Calculated properties

According to PET-MAD-S 1.6 (machine-learned potential), CaPdSnGe in Cmc21 has a shear modulus (Hill average) of 30.79 GPa, a Young's modulus (Hill average) of 79.92 GPa, a highest zone-centre vibration of the computed cell of 204.5 cm⁻¹, an energy of mixing from CaPdSn2 and CaPdGe2 in the Cmcm structure of 13.39 meV/atom, a Poisson's ratio (Hill average) of 0.298 and a longitudinal speed of sound in a polycrystal of 4.002 km/s.
At the DD-r2SCANH level, Sc-site Ge (site 1 of 2) in Y<sub>3</sub>ScO<sub>6</sub> in No. 148 (sublattice concentration 1/4) shows a theoretical widest gap near the Fermi level of 4.254 eV, a theoretical gap between filled and empty levels of 2.149 eV, a net spin moment of the cell of 1 μB and a largest spin moment on one atom of 0.306 μB.
At the AM05 level, a neutral Sn vacancy defect in Mg<sub>3</sub>CdSn<sub>2</sub>O<sub>8</sub> in No. 12 (relative to the pure elements, supercell of 28 atoms) (remark: doubtful: it includes the strain energy of another functional's geometry) shows a formation energy of 10.3 eV.
According to BEEF-vdW, the CaZnP(110) surface in No. 12 (3.7 Å thin film) has a theoretical band gap of 0.7 eV.
At the r2SCAN+rVV10 level, ZrMoSeTe3 in P3m1 shows a lattice constant a of 3.678 Å and a lattice constant c of 13.83 Å.
According to PET-OMAD-S (machine-learned potential), a neutral As vacancy defect (site 2 of 4) in Ta<sub>3</sub>MoAs<sub>4</sub>P<sub>4</sub> in No. 8 (relative to the pure elements, supercell of 36 atoms) has a formation energy of 1.7 eV.
At the sX-LDA level, KNaCdSnS<sub>4</sub> in No. 82 shows a theoretical band gap of 2.6 eV.
At the GGA-PBEsol level, the (110) surface of TaPd5Zn4 in P4/mmm (6.0 Å film) shows a work function of 4.5 eV.
At the HSE06 level, RbKAgAs in No. 11 (remark: doubtful: it includes the strain energy of another functional's geometry) shows a formation energy of -0.4 eV per atom.
According to HSE06, the PtAu<sub>5</sub>Cu<sub>6</sub>(001) surface in No. 71 (17.7 Å thin film) has a density of states within about 0.2 eV of the Fermi level of 0.210 states/eV per atom.
At the HSE06 level, ordered CdS0.125Se0.125Te0.75 in R3m shows a lattice constant a of 4.545 Å and a lattice constant c of 89.13 Å.
At the N12-SX level, the (110) surface of Ba4PbAt4 in C2/m (9.6 Å film) shows a theoretical smallest direct gap of 0.992 eV.
According to TASK, HgZn<sub>2</sub>SSe<sub>2</sub> in No. 119 has a theoretical smallest direct gap of 1.540 eV.
According to r²SCAN, the WCr(001) surface in No. 74 (8.5 Å thin film) has a surface energy of 3.4 J/m².
At the r²SCAN level, Zr-site Nb (15-fold site) in Zr<sub>3</sub>IrN in No. 63 (sublattice concentration 1/18) shows a substitution energy of 0.9 eV.
According to LDA, the (0001) surface of Ag4Cu in R-3m (11.4 Å film) has a density of states within about 0.2 eV of the Fermi level of 0.275 states/eV per atom.
At the HSE06 level, neutral Ag on the vanadium site in VAgAl<sub>2</sub> in No. 123 (32-site supercell) shows a density of states within about 0.4 eV of the Fermi level of 0.278 states/eV per atom.
According to r²SCAN, the Sc<sub>2</sub>AlNbO<sub>7</sub>(010) surface in No. 8 (13.3 Å thin film) has an electron affinity of 2.4 eV.
According to vdW-DF-cx, Zn substituting for Pt in 1T-PtS2 in P-3m1 (1 in 9) has a largest spin moment on one atom of 0.000 μB.
At the r²SCAN level, Sc substituting for Mg in MgB4 in Pnma (1 in 8) shows a lattice constant a of 5.400 Å, a lattice constant b of 4.375 Å, a lattice constant c of 7.523 Å, a mean distance from the doped site to its 5 nearest neighbours of 2.486 Å and a change in volume per atom of 0.059 %.
At the LDA level, neutral Ti on the Mo site (next to 4 Mo and 4 Ti) in TiNbMo<sub>2</sub> in No. 216 (relative to the pure elements, supercell of 32 atoms) (remark: doubtful: it includes the strain energy of another functional's geometry) shows a formation energy of 0.1 eV.
At the LDA level, a (11-20) film of BaAuGa2 (about 9 Å thick (on the ordered crystal's own axes), with Al for the outermost Ga) shows a work function of 3.1 eV.
At the HSE06 level, the Tl<sub>2</sub>MnSnTe<sub>4</sub>(100) surface in No. 121 (8.4 Å thin film) (remark: not the ground state) shows an ionization potential of 5.8 eV.
At the r²SCAN level, Co-site Al (site 3 of 4) in CoFe in No. 99 (sublattice concentration 1/16) shows a density of states within about 0.4 eV of the Fermi level of 0.506 states/eV per atom, a spin polarisation near the Fermi level of -48.41 %, a net spin moment of the cell of 71.97 μB and a largest spin moment on one atom of 2.877 μB.